First-principles data

formula & space group & functional & zz component of the Rb electric-field-gradient tensor in its principal axis system [×10²¹ V/m²] & Rb quadrupolar asymmetry parameter η_Q & absolute value of eQV_zz/h at the rubidium nucleus [MHz] & highest ν_NQR(Rb) [MHz] & zz component of the Cu electric-field-gradient tensor in its principal axis system [×10²¹ V/m²] & Cu quadrupolar asymmetry parameter η_Q \\
\hline
Rb₂CuAuH₆ & I4/mmm & r²SCAN & -0.65 & 0.00 & 2.11 & 1.05 & -15.4 & 0.00 \\